Calculations on Hf2Pt2AlSb (space group I-42d) with r²SCAN yield an average electron effective mass of 0.74 mₑ. Calculations on V4Pd3AuNi16 (space group P-43m) with GGA-PBEsol yield an E_form of -0.1 eV/atom. With vdW-DF-C09, we obtain for the Sn_Hf defect in CdI2-type hafnium ditelluride (1 out of 9) (remark: doubtful: it includes the strain energy of another functional's geometry) a substitution energy E_sub of 2.5 eV. With MACE-MPA-0 (machine-learned potential), we obtain for SrPbSTe (space group R3m) a cell volume per atom of 32 Å3/atom. With r²SCANh, we obtain for the V_O (q = 0) defect in RaPdO2 (space group Cmcm) (supercell of 32 atoms) a calculated energy of the lowest unoccupied state relative to the highest occupied state of 1.103 eV. With HSE, we obtain for La5Ir2Zn5 (space group C2/m) a calculated E_gap of 0.0 eV. With GGA-PBEsol, we obtain for the (110) surface of CrCoB (space group Fmmm) (7.1 Å film) (remark: doubtful) a DOS within ~0.2 eV of EF of 1.011 states/eV per atom, a spin polarization around the Fermi energy of 7.57 % and a maximum site-projected spin moment of 1.509 μ_B. Calculations on the Hg_In defect in Mg2La3In (space group C2/m) (1 out of 4) with HSE yield a DOS within ~0.4 eV of EF of 0.804 states/eV per atom.